| Compound | Symmetry | Method | Volume per atom [Å³/atom] |
|---|---|---|---|
| hexagonal Ti10Si3As3 | P-62m, No. 189 | DFT-r2SCAN | 15.5 |